crystal; system; method; TS bond length of the reacting Al–C pair [Å]; TS bond length of the reacting Al–Ru pair [Å]; TS bond length of the reacting C–Ru pair [Å]
bare Ru(0001); "reaction AlEt3 → AlEt2* + Et* (AlEt3 = triethylaluminium) at a full inhibitor layer of butanethiol (bound by BuSH → C4H9S* + ½ H2; 5.7 per nm²), less one molecule per cell,, 1.57 nm² cell"; r2SCAN+rVV10; 3.01; 2.97; 2.31